Computed values

RbCsTe<sub>2</sub> in Pmc2<sub>1</sub>, #26, (001) plane strained biaxially by -1%; HSE06; calculated electronic band gap: 1.7 eV
Y<sub>2</sub>S<sub>2</sub>Te in Immm, #71; PBEsol; calculated electronic band gap: 1.7 eV
Sn<sub>4</sub>SiGe<sub>3</sub> in Cm, #8; r2SCANh; calculated electronic band gap: 0.2 eV
Al<sub>2</sub>AsBi in R3m, #160; B3PW91; calculated electronic band gap: 0.8 eV